DFT results

Ba2CuO2F [R-3m], holes / r2SCAN with spin–orbit coupling (remark: The holes are so heavy that they may hop rather than move in bands, which the calculation assumes) / S (900 K, doping 1e+18 cm⁻³): 892 μV/K / S (900 K, doping 1e+19 cm⁻³): 694 μV/K / S (900 K, doping 1e+20 cm⁻³): 495 μV/K / S (900 K, doping 1e+21 cm⁻³): 295 μV/K
CaSr2As2 [Ibam, No. 72], electrons / HSE06 with spin–orbit coupling / S (900 K, doping 1e+18 cm⁻³): -513 μV/K / S (900 K, doping 1e+19 cm⁻³): -324 μV/K / S (900 K, doping 1e+20 cm⁻³): -186 μV/K / S (900 K, doping 1e+21 cm⁻³): -106 μV/K
SnHgCu2TeSe3 [Cm, No. 8], holes / r2SCAN with spin–orbit coupling (remark: The undoped crystal's own electrons and holes change the coefficient by 10 μV/K or more up to 10²⁰ per cm³ at 300 K, up to 10²⁰ at 600 K and up to 10²⁰ at 900 K, and the second set's often at heavier doping and lower temperature too. Those values, of which some even have their sign reversed, hang on the overlap, and on giving electrons and holes the same relaxation time. r2SCAN can close a real gap) / S (900 K, doping 1e+18 cm⁻³): -44 μV/K / S (900 K, doping 1e+19 cm⁻³): -35 μV/K / S (900 K, doping 1e+20 cm⁻³): 60 μV/K / S (900 K, doping 1e+21 cm⁻³): 131 μV/K
silver tetrafluoroaurate (AgAuF4) [I4/mcm, No. 140], electrons / HSE06 with spin–orbit coupling / S (900 K, doping 1e+18 cm⁻³): -805 μV/K / S (900 K, doping 1e+19 cm⁻³): -607 μV/K / S (900 K, doping 1e+20 cm⁻³): -409 μV/K / S (900 K, doping 1e+21 cm⁻³): -217 μV/K
copper(I) oxide (Cu2O) [Fd-3m, No. 227], electrons / HSE06 with spin–orbit coupling / S (900 K, doping 1e+18 cm⁻³): -636 μV/K / S (900 K, doping 1e+19 cm⁻³): -438 μV/K / S (900 K, doping 1e+20 cm⁻³): -245 μV/K / S (900 K, doping 1e+21 cm⁻³): -86 μV/K
TiHf2S6 [C2/m, No. 12], electrons / HSE06 with spin–orbit coupling / S (900 K, doping 1e+18 cm⁻³): -719 μV/K / S (900 K, doping 1e+19 cm⁻³): -553 μV/K / S (900 K, doping 1e+20 cm⁻³): -355 μV/K / S (900 K, doping 1e+21 cm⁻³): -163 μV/K
V2ZrSrO8 [C2/m, No. 12], holes / r2SCAN with spin–orbit coupling / S (900 K, doping 1e+18 cm⁻³): 786 μV/K / S (900 K, doping 1e+19 cm⁻³): 588 μV/K / S (900 K, doping 1e+20 cm⁻³): 390 μV/K / S (900 K, doping 1e+21 cm⁻³): 200 μV/K
InAgSeS [I212121, No. 24], holes / r2SCAN with spin–orbit coupling (remark: The undoped crystal's own electrons and holes change the coefficient by 10 μV/K or more up to 10¹⁸ per cm³ at 600 K and up to 10¹⁹ at 900 K, and the second set's often at heavier doping and lower temperature too. Those values, of which some even have their sign reversed, hang on the gap, and on giving electrons and holes the same relaxation time. r2SCAN usually makes a gap too narrow. HSE06 gives these bands a gap of 1.23 eV) / S (900 K, doping 1e+18 cm⁻³): -79 μV/K / S (900 K, doping 1e+19 cm⁻³): 483 μV/K / S (900 K, doping 1e+20 cm⁻³): 327 μV/K / S (900 K, doping 1e+21 cm⁻³): 162 μV/K
RuBa2H6 [Fm-3m, No. 225], holes / HSE06 with spin–orbit coupling (remark: The holes are so heavy that they may hop rather than move in bands, which the calculation assumes) / S (900 K, doping 1e+18 cm⁻³): 887 μV/K / S (900 K, doping 1e+19 cm⁻³): 689 μV/K / S (900 K, doping 1e+20 cm⁻³): 491 μV/K / S (900 K, doping 1e+21 cm⁻³): 295 μV/K
inverse perovskite SnCa3O, electrons / r2SCAN with spin–orbit coupling (remark: The undoped crystal's own electrons and holes change the coefficient by 10 μV/K or more up to 10¹⁸ per cm³ at 300 K, up to 10¹⁹ at 600 K and up to 10²⁰ at 900 K, and the second set's often at heavier doping and lower temperature too. Those values hang on the gap, and on giving electrons and holes the same relaxation time. r2SCAN usually makes a gap too narrow. HSE06 gives these bands a gap of 0.23 eV) / S (900 K, doping 1e+18 cm⁻³): -4 μV/K / S (900 K, doping 1e+19 cm⁻³): -56 μV/K / S (900 K, doping 1e+20 cm⁻³): -130 μV/K
BaO [P63/mmc], holes / r2SCAN with spin–orbit coupling / S (900 K, doping 1e+18 cm⁻³): 813 μV/K / S (900 K, doping 1e+19 cm⁻³): 615 μV/K / S (900 K, doping 1e+20 cm⁻³): 417 μV/K / S (900 K, doping 1e+21 cm⁻³): 225 μV/K
CaC2O2N2 [R3c], electrons / HSE06 with spin–orbit coupling / S (900 K, doping 1e+18 cm⁻³): -796 μV/K / S (900 K, doping 1e+19 cm⁻³): -597 μV/K / S (900 K, doping 1e+20 cm⁻³): -398 μV/K / S (900 K, doping 1e+21 cm⁻³): -198 μV/K